Calculated properties

| crystal | system | theory | remark | thermochemical threshold at 0 K [eV] |
|---|---|---|---|---|
| gas-phase ion-pair formation e⁻ + PH(NEtMe)2 → PH(NEtMe)⁻ + NEtMe⁺ (rearranged) + e⁻ | - | ωB97M-V//ωB97X-D3(BJ) | not checked against measurements | 7.30 |
| gas-phase dissociative ionization e⁻ + Co(vtms)(CO)(NO) → Co(vtms)(CO)⁺ + NO + 2 e⁻ | vtms: vinyltrimethylsilane | r2SCAN-D4//ωB97X-D3(BJ) | not checked against measurements | 9.00 |
| gas-phase dissociative ionization e⁻ + SnH3(SMe) → SnH3 + SMe⁺ (rearranged) + 2 e⁻ | - | PBE0-D3(BJ)//ωB97X-D3(BJ) | not checked against measurements | 10.85 |
| the gas-phase dissociative ionization e⁻ + La(NMe2)2(OH) → La(NMe2)2 + OH⁺ + 2 e⁻ | - | CCSD(T)//ωB97X-D3(BJ) | not checked against measurements | 18.08 |
| gas-phase ion-pair formation e⁻ + Sc(NMe2)3 → Sc(NMe2)2⁺ + NMe2⁻ + e⁻ | - | r2SCAN-D4//ωB97X-D3(BJ) | not checked against measurements | 8.31 |
| gas-phase ion-pair formation e⁻ + PdH(hfac) → Pd(hfac)⁺ + H⁻ + e⁻ | hfac: hexafluoroacetylacetonato | ωB97M-V//ωB97X-D3(BJ) | not checked against measurements | 10.20 |
| gas-phase dissociative ionization e⁻ + LaCp2(SH) → LaCp2⁺ + SH + 2 e⁻ | - | r2SCAN-D4//ωB97X-D3(BJ) | not checked against measurements | 8.63 |
| gas-phase dissociative electron attachment e⁻ + Co(NH2)(iPr-amd) → Co(NH2)⁻ + iPr-amd | iPr-amd: N,N'-diisopropylacetamidinato | r2SCAN-D4//ωB97X-D3(BJ) | not checked against measurements | 2.90 |
| loss of neutral ScCl₂ on electron ionization of gaseous ScCl₂(NiPr₂) to leave a rearranged NiPr₂⁺ cation and 2 free electrons | - | PBE0-D3(BJ)//ωB97X-D3(BJ) | not checked against measurements | 8.65 |
| gas-phase dissociative electron attachment e⁻ + ScEt2(NH2) → ScEt(NH2) + C2H5⁻ | - | PBE0-D3(BJ)//ωB97X-D3(BJ) | not checked against measurements | 3.13 |
| the gas-phase ion-pair formation e⁻ + GeMe2(CF3) → GeMe(CF3)⁻ + CH3⁺ + e⁻ | - | CCSD(T)//ωB97X-D3(BJ) | not checked against measurements | 10.44 |
| gas-phase dissociative ionization e⁻ + GeCl2(NHMe2) → GeCl(NHMe2)⁺ + Cl + 2 e⁻ | - | CCSD(T)//ωB97X-D3(BJ) | not checked against measurements | 10.21 |
| gas-phase dissociative electron attachment e⁻ + BCl2(hmds) → BCl(hmds) + Cl⁻ | hmds: bis(trimethylsilyl)amido | ωB97M-V//ωB97X-D3(BJ) | not checked against measurements | 1.47 |
| gas-phase dissociative electron attachment e⁻ + Co(EtCp)F → CoF + EtCp⁻ | - | ωB97M-V//ωB97X-D3(BJ) | not checked against measurements; a ground state's spin is unsure; spin-contaminated | 1.82 |
| gas-phase ion-pair formation e⁻ + SiMe3(NHtBu) → SiMe2(NHtBu)⁺ + CH3⁻ + e⁻ | - | CCSD(T)//ωB97X-D3(BJ) | not checked against measurements | 9.25 |
| the gas-phase dissociative ionization e⁻ + ScCl3(NCMe) → ScCl2(NCMe) + Cl⁺ + 2 e⁻ | NCMe: acetonitrile | CCSD(T)//ωB97X-D3(BJ) | not checked against measurements | 18.06 |
| gas-phase dissociative ionization e⁻ + CoCp(NMe3) → Co(NMe3)⁺ + Cp + 2 e⁻ | - | r2SCAN-D4//ωB97X-D3(BJ) | not checked against measurements; an electronic state is unsure | 9.41 |
| gas-phase dissociative electron attachment e⁻ + Ru(NH2)(hfac)(CO)2 → Ru(NH2)(hfac)(CO)⁻ + CO | hfac: hexafluoroacetylacetonato | r2SCAN-D4//ωB97X-D3(BJ) | not checked against measurements | -0.66 |
| ionizing electron–Fe(CO)₄(N₂) collision in the gas phase that yields the Fe(CO)₃(N₂) cation, a neutral CO fragment and 2 free electrons | - | ωB97M-V//ωB97X-D3(BJ) | far from the other functionals; the double hybrid and the other functionals disagree; a ground state's spin is unsure | 7.59 |
| the gas-phase dissociative ionization e⁻ + Hf(OMe)4(thf) → Hf(OMe)4⁺ + THF + 2 e⁻ | thf: tetrahydrofuran | r2SCAN-D4//ωB97X-D3(BJ) | not checked against measurements | 9.30 |
| gas-phase dissociative electron attachment e⁻ + LaCl3(PMe3) → LaCl3⁻ + PMe3 | - | B2GP-PLYP-D3(BJ)//ωB97X-D3(BJ) | not checked against measurements | -0.03 |
| gas-phase ion-pair formation e⁻ + SnCl(NMe2) → SnCl⁻ + NMe2⁺ (rearranged) + e⁻ | - | B2GP-PLYP-D3(BJ)//ωB97X-D3(BJ) | not checked against measurements | 7.30 |
| gas-phase ion-pair formation e⁻ + Zr(tBu)(OMe)3 → Zr(OMe)3⁺ + tBu⁻ + e⁻ | - | PBE0-D3(BJ)//ωB97X-D3(BJ) | not checked against measurements | 8.58 |
| gas-phase dissociative ionization e⁻ + RuH(hfac)(CO)2 → Ru(hfac)(CO)2 + H⁺ + 2 e⁻ | hfac: hexafluoroacetylacetonato | ωB97M-V//ωB97X-D3(BJ) | not checked against measurements | 16.24 |